DFT results

Within PBE+D3(BJ), a sheet of HfZrP2Cl2 (space group Pm) (2 layers) (remark: doubtful) is found to have an electron band mass of 5.01 mₑ.

Within DFT (PBE), AsO8SbTa2 (space group Pnn2) (remark: doubtful) is found to have an electron band mass of 1.23 mₑ.

Within r2SCAN+rVV10, Al2Cl4CrMnO4 (space group Fmm2) is found to have an electron band mass of 1.01 mₑ.

MgSe3Sn4Te2 (space group Cm) was studied in mBJ (remark: doubtful), where its electron band mass equals 0.24 mₑ.

AlAs3Ga4P2 (space group R3m) was studied in DFT (PBEsol), where its electron band mass equals 0.09 mₑ.

the indium gallium selenide InGa3Se4 (space group P1) was studied in PBE+D3(BJ), where its electron band mass equals 0.18 mₑ.

the magnesium oxide MgO (space group P42/mnm) was studied in DFT-LDA, where its electron band mass equals 0.36 mₑ.

Ge6Si5Sn (space group Pm) was studied in DFT (PBE) (remark: doubtful: the gap is so narrow that the bands may be inverted), where its electron band mass equals 0.28 mₑ.

Within WC, AgI2LiO6 (space group P3) is found to have an electron band mass of 1.13 mₑ.

the cadmium tin sulfide CdSnS2 (space group R3m) was studied in PBE+D3(BJ), where its electron band mass equals 0.57 mₑ.

Within DFT (PBEsol), Al2Ga4InN8Y (space group Pm) is found to have an electron band mass of 0.19 mₑ.

Within r2SCAN+D3(BJ), Cd3SeTe3Zn (space group R3m) is found to have an electron band mass of 0.10 mₑ.

Cd4Ca4AsP3Cl4 (space group P-6m2) was studied in DFT (PBE) (remark: doubtful: the gap is so narrow that the bands may be inverted), where its electron band mass equals 0.03 mₑ.

Within rVV10, Ge2SbScSe5 (space group P3m1) (remark: doubtful) is found to have an electron band mass of 0.55 mₑ.

Ge2S3Sn2Te3 (space group P21) was studied in optB88-vdW, where its electron band mass equals 0.44 mₑ.

the gallium aluminum indium oxide Ga2AlInO6 (space group Cm) was studied in DFT (PBE), where its electron band mass equals 0.25 mₑ.

the scandium indium yttrium nitride Sc5InY2N8 (space group Pm) was studied in optB88-vdW, where its electron band mass equals 0.26 mₑ.

Within DFT-LDA, the strontium hafnium titanium oxide Sr2HfTiO6 (space group I4/m) (remark: doubtful) is found to have an electron band mass of 0.77 mₑ.

Within r2SCAN+rVV10, Co2TiSnO6 (space group R3) is found to have an electron band mass of 1.62 mₑ.

Within r2SCAN+rVV10, Sn2SSe3 (space group Pm) (remark: doubtful) is found to have an electron band mass of 0.29 mₑ.

the zinc cadmium oxide Zn3CdO4 (space group P-43m) was studied in r2SCAN meta-GGA, where its electron band mass equals 0.13 mₑ.

GeSi8Sn3 (space group C2) was studied in GLLB-SC, where its electron band mass equals 0.28 mₑ.

Hf2SnGeO8 (space group Immm) was studied in DFT (PBE), where its electron band mass equals 0.32 mₑ.

Within r2SCAN+D3(BJ), a 2D sheet of CdMoO6Te (space group P-421m) (1 ML) is found to have an electron band mass of 1.06 mₑ.

the indium gallium aluminum oxide In2GaAlO6 (space group Cm) was studied in r2SCAN meta-GGA, where its electron band mass equals 0.25 mₑ.

Within PBE+D3(BJ), a 2D sheet of ClInO (space group Pmmn) (1 ML) is found to have an electron band mass of 0.39 mₑ.

Within DFT (PBEsol), Li6O8PV (space group Pm) (remark: doubtful) is found to have an electron band mass of 7.12 mₑ.

GeO5W (space group Cm) was studied in r2SCAN meta-GGA, where its electron band mass equals 1.49 mₑ.

Within TASK, HfO8Si2Sn (space group P-1) is found to have an electron band mass of 0.48 mₑ.

Within DFT (PBEsol), Al3As2In2P3 (space group Cm) is found to have an electron band mass of 0.33 mₑ.

Within GFN1-xTB (tight binding), B4P3N (space group Cm) is found to have an electron band mass of 0.63 mₑ.

Within PBE+D3(BJ), a 2D sheet of bismuthinite (Bi2S3) (space group Pnma) (1 ML) is found to have an electron band mass of 0.31 mₑ.